First-principles data

formula & symmetry & functional & shear modulus [GPa] & Young's modulus [GPa] \\
\hline
Li2CuAs & F-43m & r²SCAN+rVV10 & 48 & 117 \\
AlGa$_4$Ir$_6$Zn & P4mm & r2SCAN & 100 & 265 \\
AlFe$_2$V & P4/mmm & r2SCAN & 164 & 401 \\
HgIn$_2$O$_4$ & Fd$\bar{3}$m & r²SCAN+rVV10 & 39 & 108 \\